First-principles data

PrRuBN in P4/nmm; DFT-PBEsol; mean linear thermal expansion at 300 K in the full quasi-harmonic approximation by PBEsol 8.2 10⁻⁶/K; absolute value of the mean linear thermal expansion at 300 K by PBEsol 7.8 10⁻⁶/K
BiSbI4Cl2 in C2/m; r2SCAN+D4; mean electron mass 0.36 electron masses
BaZn2Cl6 in P2; r2SCAN+rVV10; density 3.28 g/cm³; energy above competing phases 33 meV/atom; cohesive energy 3.42 eV/atom
Li5H4F in R3m; DFT-r2SCAN; largest coupling of a longitudinal thickness vibration 22.3 %; largest longitudinal piezoelectric strain coefficient 28.4 pC/N; largest longitudinal piezoelectric stress coefficient 0.85 C/m²; largest transverse coefficient e31,f of a clamped film 0.75 C/m²; largest longitudinal piezoelectric voltage coefficient 323.7 mV m/N; largest harvesting figure e31,f²/ε 8.0 GPa